BaSrPb2O6 (I-42m, No. 121) was studied in GGA-PBEsol (remark: doubtful: the cell and its end members may not have kept one structure), where its mixing enthalpy with respect to I4/mcm BaPbO3 and I4/mcm SrPbO3 equals 0.602 meV/atom.